Calculated properties

compound	space group	system	theory	remark	formation enthalpy [eV per atom]	measured
GeBiGaTe4	-	sheet	DFT (PBEsol)	-	-0.12	-
Mg$_{2}$SnO$_{4}$	#36	-	rSCAN	doubtful: it includes the strain energy of another functional's geometry	-2.48	-
Zr2GaB	R-3m	-	optB88-vdW	doubtful: it includes the strain energy of another functional's geometry	-0.52	-
Mn$_{3}$Au$_{5}$	#123	-	DFT (PBEsol)	-	-0.03	-
Cs$_{3}$KAg$_{2}$As$_{2}$	#6	-	DFT (r2SCAN)	-	-0.48	-
ZrSnPt$_{2}$Se$_{8}$	#1	-	rev-vdW-DF2	-	-0.59	-
La$_{2}$FeScSe$_{6}$	#225	-	DFT (PBEsol)	-	-1.22	-
2H-NbTe$_{2}$	-	-	DFT-LDA	-	-0.45	-
Au$_{6}$ZnGa	#187	-	SCAN	doubtful: it includes the strain energy of another functional's geometry	-0.09	-
TaNb$_{3}$Mo$_{3}$Al	#146	-	DFT (PBEsol)	-	-0.13	-
PtCo$_{2}$GeSi$_{2}$	#38	-	DFT (PBEsol)	-	-0.39	-
RuInF$_{6}$	#166	-	hybrid DFT (HSE06)	not the ground state; doubtful: it includes the strain energy of another functional's geometry	-1.89	-
SrCuSF	#129	-	hybrid DFT (HSE06)	-	-2.25	-
ZrPt$_{4}$Se$_{8}$Te$_{2}$	#156	-	r²SCAN+D3(BJ)	-	-0.60	-
Pd$_{2}$AgSb	#123	-	hybrid DFT (HSE06)	-	-0.41	-
orthorhombic Al$_2$GaInN$_3$P	Imm2, no. 44	-	SCAN	doubtful: it includes the strain energy of another functional's geometry	-0.62	-
Hg3Zn3Se4Te2	P3m1	-	DFT (PBEsol)	-	-0.34	-
NbWS$_{4}$	#160	-	r²SCAN+D3(BJ)	-	-1.11	-
Ge$_{3}$SSe$_{5}$	#157	-	r²SCAN+D3(BJ)	-	-0.20	-
V$_{2}$Cu	#164	-	DFT-LDA	doubtful: it includes the strain energy of another functional's geometry	0.20	-
Ta$_{3}$CP	#63	-	DFT (r2SCAN)	-	-0.76	-
YPt$_{2}$Si	#194	-	PET-OMat-S (machine-learned potential)	-	-1.06	-
Ni$_{3}$AgSn$_{3}$	#8	-	DFT (r2SCAN)	-	-0.04	-
Mg$_{5}$ZnSTe$_{5}$	#156	-	DFT (PBEsol)	-	-0.82	-
Cr$_{4}$VN$_{3}$	#194	-	PET-OMat-S (machine-learned potential)	-	-0.29	-
HfIrAg	Cmcm	-	DFT (PBEsol)	-	-0.46	-
PtGeTe	#29	-	hybrid DFT (HSE06)	doubtful: it includes the strain energy of another functional's geometry	-0.59	-
CdSeO4	Pmn21	-	MACE-MPA-0 (machine-learned potential)	-	-1.02	CdSeO4 (phase not stated): formation enthalpy = -633 kJ/mol, or -1.093 eV/atom (single crystal, 298 K)
V$_{5}$CN$_{4}$	#166	-	DFT-LDA	-	-1.24	-
Cu3Co5O8	C2/m	-	PBE+U	-	-1.09	-
Sr$_{2}$ZrPtO$_{6}$	#87	-	DFT (PBEsol)	-	-2.54	-
Zr5MoSi4	P4/m	-	DFT (r2SCAN)	-	-0.88	-